DFT results

HK3Se (Pm-3m, cubic)
functional: DFT-r2SCAN
volume: 27.1 Å³ per atom

CaIrSn (P4/nmm)
functional: DFT-HSE06
volume: 23.1 Å³ per atom

NaLiTeO4 (I-4), +1.6% uniaxial strain along [110]
functional: B3LYP
volume: 16.9 Å³ per atom

ordered Ge0.5Si2.5N4 (F-43m, cubic), -0.8% [111] uniaxial strain
functional: DFT-HSE06
volume: 8.4 Å³ per atom